* Pt thermal ALD on Pt(111) with PtF6 as the precursor and CH3OH as the co-reactant, doses: 10 Pa for 2 s then 100 Pa for 10 s, with 5 s purges: a mean-field microkinetic model on RPBE//rev-vdW-DF2 (worse than guessing on published processes) (remark: this model missed its lab check; depends on steps whose barriers are unknown; no growth of Pt; that may be false, as this functional puts deposition too far uphill) net Pt loading per cycle at T = 100 °C -0.016 atoms/nm²